Computed values

With DFT-PBEsol, we obtain for tetragonal CoNi2Ga (P4/mmm) a V/N of 11 Å³ per atom.

Calculations on tetragonal Rh2ZnAl (P4/mmm) with PET-MAD-S 1.6 (machine-learned potential) (remark: without LO-TO splitting) yield a top zone-centre optical mode of 341 cm⁻¹.

With SevenNet-0 (machine-learned potential), we obtain for trigonal HfNb3Ga2N2 (P3m1) a V/N of 15 Å³ per atom.

With r2SCAN+D3(BJ), we obtain for CsMg4PAs2 (P4/mmm) (at 4.5 GPa) (remark: without LO-TO splitting) a top zone-centre optical mode of 352 cm⁻¹.

Calculations on CsNbF6 (R-3m) with DFT (r2SCAN) yield a formation enthalpy of -3.4 eV per atom.

With DFT (r2SCAN), we obtain for rhombohedral YTlS2 (R-3m) (remark: without LO-TO splitting) a top zone-centre optical mode of 271 cm⁻¹.

Calculations on tetragonal Sc4TiN4 (I4/m) with DFT (r2SCAN) yield a lattice parameter a of 7.016 Å, a length of lattice vector c of 4.500 Å, a mass density of 4.254 g/cm3 and a mean nearest-neighbor separation of 2.129 Å.

Calculations on monoclinic MoPtGe (P21/m) with PET-OMat-S (machine-learned potential) yield a bulk modulus K of 175 GPa.